Computed values

Q: What does optB88-vdW//rev-vdW-DF2 give for the decomposition of CHNH* into CNH* and H* over Si/Ti-terminated TiSi₂(131) in the C54 phase (lattice constants ordered a < b < c) (remark: not checked against measurements)?
A: The ΔE of reaction with adsorbates at infinite separation is 0.42 eV.

Task: estimate the transition-state theory on HSE06-D3(BJ)//r²SCAN+rVV10 result for the etch step (*N)2(*NH)Si(SH) + H2O(g) → (*N)2(*NH)Si(OH) + H2S(g) (H2O replacing SH) on NH₂/NH-terminated β-Si₃N₄(0001) (6.0 NH₂/nm², 6.0 NH/nm²) (cell area 1.50 nm²) (remark: r2SCAN+rVV10 missed its lab check on barriers; a higher saddle may lie on the way).
Answer: log10 of the elementary-step rate per free surface site in s⁻¹ from the gas at p = 1 Torr and T = 25 °C -23.7, log10 of the elementary-step rate per free surface site in s⁻¹ from the gas at p = 1 Torr and T = 250 °C -12.8, log10 of the elementary-step rate per free surface site in s⁻¹ from the gas at p = 1 Torr and T = 600 °C -6.8, common logarithm of the rate coefficient in s⁻¹ for crossing the barrier from the adsorbed state at 25 °C -19.7, common logarithm of the rate coefficient in s⁻¹ for crossing the barrier from the adsorbed state at 250 °C -6.4 and common logarithm of the rate coefficient in s⁻¹ for crossing the barrier from the adsorbed state at 600 °C 0.6

Task: estimate the ωB97M-V//ωB97X-D3(BJ) result for the gas-phase dissociation TaOF⁻ → TaF⁻ + O (remark: not checked against measurements).
Answer: E_diss at 0 K 8.79 eV

Q: What does rev-vdW-DF2 give for solid Nb(NtBu)(NMe2)3 (molecular crystal, R-3, Z = 2 (primitive cell), ordered model of the disordered structure)?
A: The mean r(Nb–N) is 1.957 Å, the minimum intermolecular C–H distance is 2.98 Å, the shortest intermolecular d(H···H) is 2.41 Å and the minimum intermolecular N–H distance is 2.89 Å.

Q: What does r2SCAN meta-GGA give for Sn segregated at the Σ7 (21-30)[0001] symmetric tilt grain boundary in hcp Ru (most stable site, solute coverage of 1 atom per 0.61 nm²)?
A: The nearest Ru neighbor distance of the Sn solute is 2.71 Å, the q_Bader of the Sn solute is 0.60 e and the Sn solute Voronoi volume is 17.6 Å^3.

Task: estimate the PBEsol ΔSCF on r²SCAN+rVV10 geometries result for an N atom (bonded to 2 C and Sn; accepting an H bond from O) of intact adsorbed Sn(NMe2)4 on a-InGaZnO₄ (6.9 OH/nm²) (coverage = 0.86/nm2) (remark: its lab check passed, but had no case like this; one small patch, and a learned potential made the glass; the surface is metastable, as it has a lower form; at best metastable, as a reacted form is lower).
Answer: N 1s binding energy (referenced to the vacuum level of the adsorbate-free surface, calibrated to one measured line) 403.57 eV

Q: What does r²SCAN+rVV10 give for the polar o-phase of Hf₀.₅Zr₀.₅O₂ (Pca2₁) ((001) film, εxx = εyy = +1%, single SQS cell (Hf₁₆Zr₁₆O₆₄))?
A: The mean Born dynamical charge of Hf is 5.24 e, the mean Born dynamical charge of Zr is 5.33 e and the mean Born dynamical charge of O is -2.64 e.

Task: estimate the a collision-limit estimate on ωB97M(2)//PBE0-D3(BJ) result for the gas-phase reaction MoO2Cl2(py) → MoO2Cl2 + pyridine (py: pyridine) (remark: not checked against measurements).
Answer: log10 of an upper bound on the high-pressure rate constant in s⁻¹ at 200 °C 9.8, log10 of an upper bound on the high-pressure rate constant in s⁻¹ at 300 °C 11.3 and log10 of an upper bound on the high-pressure rate constant in s⁻¹ at 400 °C 12.4